With r²SCAN, we obtain for BaPd₂Cu₃ (P6/mmm, No. 191) a calculated band-gap energy of 0.0 eV.
With r²SCAN, we obtain for beta′-Ni₂TiAl a calculated band-gap energy of 0.0 eV. Experimentally, Ni2TiAl (Fm-3m) has a band gap of 0 eV (Heusler, a metal, no gap).
Calculations on GaTe (R3m, No. 160) with HSE06+D3(BJ) yield a calculated band-gap energy of 1.0 eV. Experiment gives GaTe (layered, C2/m) a band gap of 1.8 eV (0 K).
With HSE, we obtain for ZrTaSn (P4/nmm, No. 129) a calculated band-gap energy of 0.0 eV.
With sX-LDA, we obtain for ScAlN2 (P4/mmm) (at 4.5 GPa) a calculated band-gap energy of 1.5 eV.
Calculations on Ag₃TaSSe₃ (R3m, No. 160) with r²SCAN yield a calculated band-gap energy of 1.9 eV.
With r²SCAN+D4, we obtain for BeZnSe₂ (I4̄2d, No. 122) a calculated band-gap energy of 3.1 eV.
Calculations on Mn₂AlPb (I4mm, No. 107) with HSE yield a calculated band-gap energy of 0.0 eV.